First-principles data

gaseous LuS⁻, singlet, anion of: lutetium monosulfide by ωB97X-D3(BJ) => d(Lu–S) 2.312 angstrom